| Crystal | Symmetry | Case | Theory | Remark | Result |
|---|---|---|---|---|---|
| WO₃ (tungsten trioxide) | P4/nmm | point defect Hᵢ×, 32-atom cell | DFT (PBE) | - | net spin magnetisation per cell 1 μB |
| marcasite iron disulfide | - | point defect Cl(S), under +2% of biaxial strain in the (001) plane, 1 in 16 | RPBE | - | net spin magnetisation per cell 0.999 μB; largest atomic spin magnetic moment 0.303 μB |
| GeSi₂N₄ | P2₁/m | point defect C(N) (site 3 of 4), 1 in 16 | DFT-LDA | - | net spin magnetisation per cell 1 μB; largest atomic spin magnetic moment 0.346 μB |
| CrF₃ (chromium(III) fluoride) | R3̄c | point defect Ni(Cr), 1 in 8 | PBEsol+U | - | net spin magnetisation per cell 22 μB; largest atomic spin magnetic moment 2.894 μB |
| InTiF₄ | P4̄3m | point defect v(Ti)×, 24-atom cell | DFT (PBEsol) | - | net spin magnetisation per cell 0.000 μB |
| K4I3Cl | Pm-3m | Te substituting for Cl, 1 in 4 | PBE+D3 | - | net spin magnetisation per cell 1 μB; largest atomic spin magnetic moment 0.833 μB |
| SnSi₄C₅ | Imm2 | point defect v(C)× (next to 2 Si and 2 Sn), 30-atom cell | TPSS | - | net spin magnetisation per cell 1.946 μB; largest atomic spin magnetic moment 0.189 μB |
| PbCdTe2 | - | neutral Pb vacancy in a sheet, 36-atom cell | DFT (PBE) | doubtful: the moment doesn't fit the electron count, so bands are partly filled on this k-mesh | net spin magnetisation per cell 0.998 μB; largest atomic spin magnetic moment 0.108 μB |